Calculated properties

Formula	Space group	Case	Functional	Remark	Result
Q³ α-cristobalite SiO2(101) surface (4.9 SiOH nm⁻²)	-	band of the bend of OH bonded to Hf and Si (one mode per cell) at the reacting site after the step O-H* + Hf(NEt2)4 → O-Hf(NEt2)3* + HNEt2, 1.6 nm² cell	rev-vdW-DF2	not checked against measurements; the product may have lower forms	infrared intensity (per cell, field normal to the surface) 11 km/mol
reaction of one gaseous RuCl4 with 2 gaseous H2O to give solid ruthenium plus one gaseous O2 and 4 gaseous HCl	-	-	ωB97M-V with measured sublimation enthalpies	this method missed its lab check	reaction enthalpy at 298 K 1.95 eV
clean Ge(100)-p(2×2) with buckled dimers	-	band of the Mo-O stretch of O bonded to Ge and Mo (one mode per cell) at the reacting site after the step MoO2Cl2 → MoO2Cl* + Cl*, 1.3 nm² cell	r²SCAN+rVV10	not checked against measurements; the product may have lower forms	infrared intensity (per cell, field normal to the surface) 0.0 km/mol
m-hafnium(IV) oxide	-	interstitial Rh, charge +2, spin 1/2, about Ci symmetry, nucleus: O with 3 Hf at 2.04 to 2.12 Å, 4.99 Å from the atom with the most spin, mean of 2 alike	PBEsol on HSE06 geometries	-	isotropic ¹⁷O hyperfine coupling a -1.17 MHz; axial ¹⁷O hyperfine coupling b (A∥ = a + 2b) -1.12 MHz; quadrupole coupling eQVzz/h of ¹⁷O -0.59 MHz; net spin on the atom (in its Voronoi cell) 0.007 electrons
the reaction W(C6H6)2(g) + 6 O2(g) → W(s) + 12 CO(g) + 6 H2(g)	-	-	CCSD(T) with measured sublimation enthalpies	-	reaction enthalpy at 298 K -17.99 eV
zincblende zinc monosulfide	F-43m	Ag substitutional on Zn, net spin 1 μB at charge 0 and 0 μB at charge -1	DD-r²SCAN	such barriers missed their lab check, and real ones can be far lower	Marcus capture barrier (hole capture at charge -1) 0.30 eV
aqueous Ti-O scission with the HF/H3O⁺ pair as the etchant (TiF3-OTi(OH)3 cluster for TiO2)	-	3 further explicit waters, etchant at 1 mol/L, its parts already together, a path on which the metal first binds the new group	ωB97M-V/SMD//B3LYP-D4	this method missed its lab check; includes the metal's uptake of water; the metal may hold too few waters; forms with a further bridge, which can be much lower, were left out	Gibbs energy of the reactant complex relative to the separated reactants (25 °C) -67.7 kJ/mol; Gibbs energy of the product complex relative to the separated reactants (25 °C) -77.7 kJ/mol
the reaction Ti(CH3)Cl3* + Al* → Ti(CH3)Cl2* + AlCl* on Al-terminated γ-TiAl(110) precovered with 17.5 Al per nm²	-	1.37 nm² cell	r²SCAN+rVV10//rev-vdW-DF2	the same calculation in rev-vdW-DF2 missed its lab check on clean surfaces' barriers; the energy of spin polarization is rev-vdW-DF2's; only an estimate, as no saddle converged; the slab's lower magnetic state isn't used; it binds differently on the clean surface; the top lies below the separated reactants or products	energy of the transition state less that on the clean surface, both relative to the gas 1.58 eV
thermal ALD of Mo on Mo(110) from MoCp2Cl2, then O2, then CH3OH	-	doses: 10 Pa for 2 s then 100 Pa for 10 s then 100 Pa for 10 s, with 5 s purges	a mean-field microkinetic model on RPBE//rev-vdW-DF2 (worse than guessing on published processes)	this model missed its lab check; the precursor already loosens a ligand as it lands; the model has no sink for the precursor's carbon, so any that stays limits growth; saturation is unsure, as dense layers rebuild the surface; no growth of Mo, with solid Mo4O11 favoured; that may be false, as this functional puts deposition too far uphill	net Mo growth per cycle (200 °C) 0.00 atoms/nm²; net Mo growth per cycle (300 °C) 0.00 atoms/nm²; net Mo growth per cycle (400 °C) 0.00 atoms/nm²
IrSi (iridium monosilicide)	Pnma	Co substitutional on Si, rich limits set by the pure elements or spontaneous vacancies, ignoring other compounds	RPBE on r²SCAN geometries	not checked against measurements	solution energy (Ir-rich, Co from bulk Co) 1.46 eV; solution energy (Si-rich, Co from bulk Co) 2.78 eV
aqueous acid attack by H3O⁺ on cluster-modeled SiO2 (SiF3-OSi(OH)3) with hydrolytic Si-O bond rupture	-	4 further explicit waters, etchant at 1 mol/L, associative path	ωB97M-V/SMD//B3LYP-D4	this method missed its lab check; probably too high, as the hydronium must stay beside the bond	Gibbs energy barrier at 25 °C (largest rise from the reactants or any minimum reached first) 50.9 kJ/mol; log10 of the Eyring rate per bond in s⁻¹ (25 °C, 1 mol/L of etchant) 3.9; log10 of the second-order Eyring rate constant per bond in L mol⁻¹ s⁻¹ (25 °C, dilute limit) 3.9
clean 4H-SiC(11-20) surface	-	C atom (in CH3; bonded to 3 H, and to Si of the surface) of reacted SiMe3Cl (split into C2H6ClSi (on C and Si) and CH3 (on Si)), coverage 0.93 per nm²	r²SCAN ΔSCF on r²SCAN+rVV10 geometries	its lab check passed, but had no case like this; other products may be lower	core-level C 1s binding energy (from the vacuum level of the adsorbate-free surface, calibrated to one measured line) 288.79 eV; core-level C 1s binding-energy shift (relative to the substrate's own line) 0.99 eV; initial-state part of the C 1s shift (relative to the substrate's own line) -0.22 eV; final-state (screening) part of the C 1s shift (relative to the substrate's own line) 1.21 eV
SiO2 on the polar planes of SiC (4H polytype, model 4)	-	added F atom (bonded to 1 Si at 1.64 Å; 1.7 Å into the amorphous SiO2 from the interface at the Si face (0001) of 4H-SiC) at a regular C-C bond with added F (charge -1; 0.2 Å into the 4H-SiC from the interface at the Si face (0001) of 4H-SiC) in a stack	PBEsol ΔSCF on HSE06 geometries	atoms' shifts narrowly missed their lab check; one small model of the interface; the passivant doesn't stay bonded at the defect	core-level F 1s binding energy (from the valence band maximum of 4H-SiC, calibrated to one measured line) 683.44 eV
amorphous In-Ga-Zn oxide (In:Ga:Zn = 2:1:1)	-	O atom (bonded to 3 In and 1 Ga; 2.57 Å from the defect) at an O vacancy holding two H (charge 0; as two H on metals; the missing O was bonded to 3 In; nearest metals In at 1.9 Å, In at 2.1 Å, In at 2.3 Å, In at 3.1 Å and Ga at 3.4 Å)	HSE06 on r²SCAN geometries	such values missed their lab check; a learned potential made the glass	quadrupole coupling C_Q of ¹⁷O 2.19 MHz
pristine RuAl(110)	-	ordered monolayer of the phosphonic acid C11H25O3P (R-PO(OH)2 → RPO3H* + ½ H2, R = undecyl), 3.19 molecules per nm², 2 per cell	rev-vdW-DF2	this kind of calculation missed its lab check; r2SCAN+rVV10's magnetism here may be an artefact	monolayer thickness (from the uncoated surface's top atom to the molecules', not counting H) 11.1 Å
NH3* dissociation to NH2* + H* at the (100) surface of iridium	-	-	harmonic transition-state theory on r²SCAN+rVV10//rev-vdW-DF2	the same calculation in rev-vdW-DF2 missed its lab check on barriers	log10 of the forward rate constant in s⁻¹ (200 °C) 2.5; log10 of the forward rate constant in s⁻¹ (300 °C) 4.2; log10 of the forward rate constant in s⁻¹ (400 °C) 5.3; log10 of the backward rate constant in s⁻¹ (300 °C, per site at unit coverages) 0.3; log10 of the reaction probability per collision from the gas (300 °C) 0.0
diamond cubic elemental silicon	-	complex of interstitial F and a substitutional S dopant, charge 0, spin 1/2, about Cs symmetry, nucleus: F with 1 Si at 1.62 Å, part of the defect, 3.24 Å from the atom with the most spin	r²SCAN on HSE06 geometries	probably depends on the cell's size; sensitive to the k-mesh	net spin on the atom (in its Voronoi cell) 0.017 electrons
Cl/Al(110) at a coverage of 2.2 atoms/nm²	-	recoil ejection of Cl from the surface, kick along the outward normal to the Cl atom, which has 1 Cl-Al bond to the surface and is outermost, 0.90 nm² cell at 0 K, one trajectory after a recoil of 5.266 eV	r²SCAN molecular dynamics	-	force pulling the Cl back (at 9.96 fs) 2.21 eV/Å; force pulling the Cl back (at 21.62 fs) 1.89 eV/Å; force pulling the Cl back (at 35.15 fs) 1.40 eV/Å; force pulling the Cl back (at 48.12 fs) 1.02 eV/Å; force pulling the Cl back (at 65.86 fs) 0.66 eV/Å; force pulling the Cl back (at 82.27 fs) 0.44 eV/Å
amorphous mixed oxide of indium, gallium and zinc in the atomic proportions 1:2:1	-	In atom (bonded to 6 O; 3.55 Å from the defect) at interstitial H (charge -1; as a hydroxyl; nearest metals Zn at 2.5 Å, Zn at 2.5 Å, Ga at 2.6 Å, Ga at 2.6 Å and Ga at 2.9 Å)	DFT-r2SCAN	such values missed their lab check, which had only other elements; a learned potential made the glass; metals trap two of the electrons, and in HSE06 such forms are almost never as stable as charge +1; includes a lasting rearrangement of the glass	quadrupole coupling C_Q of ¹¹⁵In -126 MHz; field-gradient asymmetry η 0.83
As vacancy with added NH near the interface of Al2O3 on As-terminated In0.5Ga0.5As(001)	-	1.1 Å into the In0.5Ga0.5As from interface 1, the upper As-terminated (001) face of In0.5Ga0.5As against Al2O3	DFT-r2SCAN	one site in one model; this method missed its lab check	N-H bond length (charge state +1) 1.027 Å; harmonic N-H stretch wavenumber (charge state +1) 3362 cm-1; anharmonic N-H stretch wavenumber (charge state +1) 3210 cm-1; harmonic N-D stretch wavenumber (charge state +1) 2457 cm-1; anharmonic N-D stretch wavenumber (charge state +1) 2375 cm-1
clean (110) surface of tantalum	-	surface Ta atom (bonded to 10 Ta, and to 2 C and Pt of the adsorbate; 0.1 Å above the adsorbate-free surface's top heavy atom; one of 2 alike) beside reacted Pt(MeCp)Me3 (split into C8H13Pt (on Ta) and CH3 (on Ta)), coverage 0.81 per nm²	r²SCAN on r²SCAN+rVV10 geometries	other products may be lower	Bader charge of Ta (ground state) 0.48 e; Bader charge of Ta (with the core hole, counting its charge) -0.25 e
corundum (aluminum(III) oxide)	-	complex of interstitial H and a Hf substitutional on Al, charge +1, spin 1/2, about C1 symmetry, nucleus: O with 3 Al at 1.85 to 2.00 Å and 1 Hf at 1.99 Å, 2.33 Å from the atom with the most spin	DFT-HSE06	this charge is never the stable one	net p spin on the atom (in its PAW sphere) 0.016 electrons
amorphous In-Ga-Zn oxide (In:Ga:Zn = 3:1:1)	-	O atom (bonded to 1 In, 1 Ga and 1 Zn; 2.71 Å from the defect) at interstitial H (charge -1; as H on metal; nearest metals In at 1.7 Å, Ga at 2.4 Å, Ga at 2.9 Å, In at 2.9 Å and In at 3.2 Å)	DFT-r2SCAN	not checked against measurements; a learned potential made the glass; usually not the lowest form at this charge; without the cell's charged background, about 0.2 eV higher per unit of positive charge; with the core hole its sign may differ	initial-state O 1s binding-energy shift (relative to its element's mean in the defect-free film) -0.09 eV; initial-state O 1s binding-energy shift (relative to the same atom without the defect) 0.18 eV
MgZnSe2	P-4m2	interstitial Cr, an ordered alloy	DD-RSH-CAM	a lower state may be missing; this method missed its lab check on levels	zero phonon line (electron capture at charge +2) 2.14 eV; relaxation energy (electron capture at charge +2) 0.64 eV; emission peak if radiative (electron capture at charge +2) 1.50 eV; emission width at 300 K (electron capture at charge +2) 0.44 eV
wurtzite SrO with 4 Be for Sr in 16 formula units	-	one quasi-random cell, stress-free, space group P1	r²SCAN+rVV10	not checked against measurements; the wurtzite cell is probably only metastable; the wurtzite cell's phonons weren't tested	mean bond length of Sr 2.461 Å; effective coordination number of Sr 4.7; mean bond length of Be 1.568 Å; effective coordination number of Be 3
clean (-111) facet of m-ZrO2	-	band of the Mo-O stretch of O bonded to Mo and Zr (the higher in wavenumber of 2 such; one mode per cell) at the reacting site after the step MoO2Cl2 → MoO2Cl* + Cl*, 1.3 nm² cell	DFT-PBEsol	not checked against measurements; the product may have lower forms	infrared intensity (per cell, field normal to the surface) 9.3 km/mol
reaction HfH(cyclo[CCHCHCHCH])Cp(NH)Cl* → HfH(cyclo[CCHCHCHCH])Cp(NH)* + Cl* on Hf/N-terminated HfN(100)	-	-	optB88-vdW//rev-vdW-DF2	this method puts whole depositions too far uphill	reaction energy (each species adsorbed separately) -0.10 eV
vacant Ge site near the interface between a SiO2 layer and the underlying Si0.75Ge0.25(110) held at the in-plane lattice constant of Si	-	2.6 Å into the Si0.75Ge0.25 from interface 2, at a site bonded to 4 Si	DFT-r2SCAN	one site in one model; one charge is only metastable; the same calculation in HSE06 missed its lab check	transition level above valence band of Si0.75Ge0.25 (-1/-2) 0.74 eV
amorphous In-Zn-O with In:Zn = 1:2	-	Zn atom (bonded to 4 O; 3.40 Å from the defect) at interstitial H (charge -1; as a hydroxyl; nearest metals Zn at 2.2 Å, In at 2.5 Å, Zn at 2.5 Å, Zn at 2.6 Å and Zn at 2.7 Å)	DFT-r2SCAN	not checked against measurements; a learned potential made the glass; it may ionize in a larger cell; metals trap two of the electrons, and in HSE06 such forms are almost never as stable as charge +1; includes a lasting rearrangement of the glass; without the cell's charged background, about 0.2 eV higher per unit of positive charge; with the core hole its sign may differ	initial-state Zn 1s binding-energy shift (relative to its element's mean in the defect-free film) 0.34 eV; initial-state Zn 1s binding-energy shift (relative to the same atom without the defect) -0.09 eV
bilayer of α-In2Se3-type Al2Te3 (fourfold side up) on α-In2Se3-type Al2Te3 (fourfold side down) sliding from AbBcA BcAaB to AbBcA CaBbC stacking	-	sites lettered from the bottom, anions in capitals	optB86b-vdW	not checked against measurements; sensitive to the choice of valence shells	interlayer binding energy (in AbBcA BcAaB stacking) 20.35 meV/Å²; peak interlayer shear stress (out of AbBcA BcAaB stacking) 388 MPa
additional C atom in a-Al60Ti40	-	in one cell, at the highest saddle of the easiest endless path, with nearby atoms Al 1.99, Ti 2.01, Ti 2.02, Al 2.03 Å away, without zero-point energy	DFT-r2SCAN	not checked against measurements; for H in metallic glasses such barriers are mostly above the measured ones; a learned potential made the glass	activation energy of permeation (per atom, from diamond) 0.78 eV; activation energy of diffusion 1.78 eV
fluorinated In2O3(111) surface of the bixbyite phase at a F coverage of 10.1 nm⁻²	-	etch step HF(g) → F (on 1 In) + H (on 1 O) (HF splitting its H-F bond, starting over In and O), 1.78 nm² cell	r²SCAN+rVV10	not checked against measurements; a higher saddle may lie on the way; the surface has many forms, and lower ones may exist	activation barrier (from the adsorbed state) 0.62 eV; transition-state energy (relative to the separated reactants) -0.52 eV; reverse barrier 0.13 eV